{"compound": "Gd4Co3Al5", "space_group": "R-3m", "method": "DFT (r2SCAN)", "crystallographic density Dx [g/cc]": 6.97, "energy above the lowest-energy combination of other phases [meV/atom]": 94, "crystal binding energy relative to isolated atoms [eV atom⁻¹]": 4.37, "electronic DOS g(EF) [per eV per atom]": 0.47}
{"compound": "LiMn3O6", "space_group": "C2/m", "method": "r²SCAN+U", "crystallographic density Dx [g/cc]": 4.15, "energy above the lowest-energy combination of other phases [meV/atom]": 48}
{"compound": "NaLiN", "space_group": "I4/mmm", "method": "r²SCAN+rVV10", "crystallographic density Dx [g/cc]": 1.46, "energy above the lowest-energy combination of other phases [meV/atom]": 284, "crystal binding energy relative to isolated atoms [eV atom⁻¹]": 2.52, "electronic DOS g(EF) [per eV per atom]": 0.23}
{"compound": "ScTa2W3Pt2", "space_group": "P4/mmm", "method": "DFT (PBE)", "crystallographic density Dx [g/cc]": 16.22, "crystal binding energy relative to isolated atoms [eV atom⁻¹]": 7.51, "electronic DOS g(EF) [per eV per atom]": 0.65}
{"compound": "Pb2GaBr6Cl", "space_group": "P1", "method": "r²SCAN+rVV10", "crystallographic density Dx [g/cc]": 5.49, "energy above the lowest-energy combination of other phases [meV/atom]": 13, "crystal binding energy relative to isolated atoms [eV atom⁻¹]": 3.01}
{"compound": "LiPt2Zn", "space_group": "P4/mmm", "method": "DFT (r2SCAN)", "crystallographic density Dx [g/cc]": 14.43, "crystal binding energy relative to isolated atoms [eV atom⁻¹]": 4.21, "electronic DOS g(EF) [per eV per atom]": 0.27}
{"compound": "Cs2Mg4GeSb2", "space_group": "I4/mmm", "method": "DFT (r2SCAN)", "crystallographic density Dx [g/cc]": 4.02, "energy above the lowest-energy combination of other phases [meV/atom]": 25, "crystal binding energy relative to isolated atoms [eV atom⁻¹]": 2.50}
{"compound": "KBe4P3", "space_group": "P4/mmm", "method": "r²SCAN+rVV10", "crystallographic density Dx [g/cc]": 2.25, "energy above the lowest-energy combination of other phases [meV/atom]": -58, "crystal binding energy relative to isolated atoms [eV atom⁻¹]": 3.86}
{"compound": "silicon dicarbodiimide (Si(CN2)2)", "space_group": "P-4n2", "method": "DFT (r2SCAN)", "crystallographic density Dx [g/cc]": 1.46, "energy above the lowest-energy combination of other phases [meV/atom]": 214, "crystal binding energy relative to isolated atoms [eV atom⁻¹]": 5.80}
{"compound": "NiMnCl4", "space_group": "Fdd2", "method": "DFT (r2SCAN)", "crystallographic density Dx [g/cc]": 3.45, "energy above the lowest-energy combination of other phases [meV/atom]": 48, "crystal binding energy relative to isolated atoms [eV atom⁻¹]": 3.48}
{"compound": "Cs5CuAs2", "space_group": "R-3m", "method": "r²SCAN+rVV10", "crystallographic density Dx [g/cc]": 4.84, "crystal binding energy relative to isolated atoms [eV atom⁻¹]": 2.24}
{"compound": "Ta2CoB5", "space_group": "Cmcm", "method": "DFT (r2SCAN)", "crystallographic density Dx [g/cc]": 11.21, "energy above the lowest-energy combination of other phases [meV/atom]": 47, "crystal binding energy relative to isolated atoms [eV atom⁻¹]": 7.04, "electronic DOS g(EF) [per eV per atom]": 0.24}
{"compound": "Sr4Zn2Sn3N8", "space_group": "P-3m1", "method": "DFT (r2SCAN)", "crystallographic density Dx [g/cc]": 6.56, "crystal binding energy relative to isolated atoms [eV atom⁻¹]": 3.83}
{"compound": "Na3BiO4", "space_group": "Cmmm", "method": "DFT (r2SCAN)", "crystallographic density Dx [g/cc]": 5.50, "crystal binding energy relative to isolated atoms [eV atom⁻¹]": 3.60}
{"compound": "ZrTa2ReOs2", "space_group": "P4/mmm", "method": "DFT (r2SCAN)", "crystallographic density Dx [g/cc]": 17.09, "energy above the lowest-energy combination of other phases [meV/atom]": 28, "crystal binding energy relative to isolated atoms [eV atom⁻¹]": 8.05, "electronic DOS g(EF) [per eV per atom]": 0.47}
{"compound": "CaSiP", "space_group": "Pnma", "method": "LAK", "crystallographic density Dx [g/cc]": 2.35, "energy above the lowest-energy combination of other phases [meV/atom]": 193, "electronic DOS g(EF) [per eV per atom]": 0.18}